DFT results

r2SCAN+rVV10 run on clean W(110), Cl atom (bonded to Al) of intact adsorbed AlCl3, adsorption density 0.88 nm⁻² (remark: at best metastable, as a reacted form is lower) finished: interatomic distance between bonded Cl and Al atoms = 2.10 Å, vertical distance above the highest heavy atom of the adsorbate-free surface = 4.0 Å